rhombohedral GaAlAsBi(11-20) surface in R3m, film thickness 8.4 Å by PBE+D4 (remark: doubtful: it includes the strain energy of another functional's geometry) -> surface energy 0.55 J/m²
Al5InP3As3 in Cm, (010) surface, 12.0 Å film by DFT (LDA) (remark: doubtful: it includes the strain energy of another functional's geometry) -> surface energy 0.95 J/m²
tetragonal LiMgN (lithium magnesium nitride) in P42/mmc, (101) face, film thickness 11.5 Å by DFT-PBE (remark: doubtful: it includes the strain energy of another functional's geometry) -> surface energy 0.66 J/m²
tetragonal YMnAl(100) surface in P4/nmm, film thickness 4.2 Å by DFT-PBEsol (remark: doubtful) -> surface energy 1.47 J/m²
Nb2W2Mo in C2/m, (100) surface, 6.6 Å film by DFT-PBE -> surface energy 3.49 J/m²
InAlO3 in Cc, (010) surface, 9.2 Å film by SevenNet-0 (machine-learned potential) -> surface energy 1.13 J/m²
trigonal Al2AsBi(11-20) surface in P3m1, film thickness 10.7 Å by AM05 (remark: doubtful: it includes the strain energy of another functional's geometry) -> surface energy 0.39 J/m²
rhombohedral TaGe2Sb(11-20) surface in R3m, film thickness 5.5 Å by PET-MAD-S 1.6 (machine-learned potential) -> surface energy 0.91 J/m²